DFT results

We ran r²SCAN on Ga replacing Sn in Au₄In₂SnSb in #139 (1 in 4) (remark: doubtful) and found that its D(E) averaged from about 0.4 eV below to about 0.4 eV above E_F is 0.355 states/eV per atom.
When BaAu2AlSn in Cmme is calculated with HSE06, the D(E) averaged from about 0.4 eV below to about 0.4 eV above E_F is 0.380 states/eV per atom.